At the HSE06 at r2SCAN's lattice level, a vacancy of Ga next to interstitial H in zinc-blende GaP (F-43m) (charge -2, C3v symmetry) shows a bond length r(H–P) at the defect centre (64-site cell, one-point Brillouin-zone sampling) of 1.417 Å.